DFT results

When the coincidence interface of tetragonal WSi2(110) with N-terminated TiN(111) (coincidence-site match of 4:9 surface cells, θ = 0.2°, TiN strain 1.2%, 0.4%) is calculated with DFT-r2SCAN (remark: not checked against measurements; an idealized interface; a lower structure may exist), the work of separation for cohesive failure in the WSi<sub>2</sub>, leaving its interfacial layer bonded to the other side is 4.50 J m-2.